First-principles data

CuHgBeGaTe4 (I-4) was studied in r2SCAN+rVV10, where its shear modulus equals 26 GPa and its Young's modulus equals 68 GPa.
Within DFT (r2SCAN), Hf₂Zn₂N (P3̄m1) is found to have a shear modulus of 89 GPa and a Young's modulus of 220 GPa.